Computed values

1. Li3Be2I7 in C2/m: r2SCAN+rVV10 ρ 4.16 g cm⁻³, cohesive energy per atom 2.87 eV/atom
2. NaAsF6 in No. 146: r²SCAN ρ 2.89 g cm⁻³, energy above the convex hull of competing phases 42 meV atom⁻¹
3. Pt5Sn2Bi4 in R-3m: DFT-LDA ρ 13.68 g cm⁻³, Fermi-level density of states 0.42 per eV per atom
4. barium thallium phosphide (BaTlP) in No. 194: r2SCAN+rVV10 ρ 6.93 g cm⁻³, energy above the convex hull of competing phases 156 meV atom⁻¹, cohesive energy per atom 3.38 eV/atom, Fermi-level density of states 0.09 per eV per atom
5. rhodium beryllium zinc silicide (Rh3BeZnSi) in No. 156: r²SCAN ρ 9.39 g cm⁻³, energy above the convex hull of competing phases 38 meV atom⁻¹, cohesive energy per atom 5.12 eV/atom, Fermi-level density of states 0.18 per eV per atom
6. cubic perovskite CsCdF3 in No. 221: r²SCAN ρ 5.60 g cm⁻³, energy above the convex hull of competing phases -16 meV atom⁻¹, cohesive energy per atom 3.61 eV/atom [expt.: density = 5.639 g/cm³ (perovskite (cubic), 298 K, X-ray)]
7. NbSiSb in P4/nmm: rev-vdW-DF2 ρ 7.33 g cm⁻³, energy above the convex hull of competing phases -20 meV atom⁻¹, Fermi-level density of states 0.18 per eV per atom
8. ScNbS4 in P2: r²SCAN ρ 3.29 g cm⁻³